First-principles data

We ran HSE06 on V_O near the SiO$_2$/4H-SiC(1$\bar{1}$00) interface (0.4 Å deep in the a-SiO$_2$ layer measured from interface 1, bonded to 2 Si) (remark: one site in one model; one charge is only metastable; its rebonding leaves an atom further out short of a bond; involves a charge that breaks a bond of the interface's own; this method missed its lab check) and found that its Fermi level above the 4H-SiC VBM at which charge states -1 and -2 have equal formation energy is 3.24 eV, its depth of the -1/-2 charge transition level below the conduction band edge of 4H-SiC is -0.11 eV, its Fermi level above the amorphous SiO$_2$ VBM at which charge states -1 and -2 have equal formation energy is 5.40 eV and its (-1/-2) charge transition level below the CBM of amorphous SiO$_2$ is 2.07 eV.